First-principles data

With DFT-r2SCAN, we obtain for a neutral zinc vacancy (V_Zn) (site 2 of 3) in Sc4AgZn5 (space group P4/mmm, no. 123) (40-atom cell, from the pure elements) a defect formation energy of 1.34 eV.
Calculations on a neutral hafnium vacancy (V_Hf) (next to 2 C and 2 N) in Hf8C2N3 (space group C2/m, no. 12) (26-atom cell, from the pure elements) with DFT (LDA) (remark: doubtful: it includes the strain energy of another functional's geometry) yield a defect formation energy of 5.31 eV.
With DFT-PBEsol, we obtain for a neutral palladium-on-platinum antisite defect (Pd_Pt) (site 5 of 5) in RuPt14Pd (space group P4/mmm, no. 123) (32-atom cell, from the pure elements) a defect formation energy of -0.04 eV.
Calculations on a neutral gallium-on-arsenic antisite defect (Ga_As) (site 4 of 5) in In7GaP3As5 (space group P1, no. 1) (32-atom cell, from the pure elements) with DFT-PBEsol yield a defect formation energy of 1.76 eV.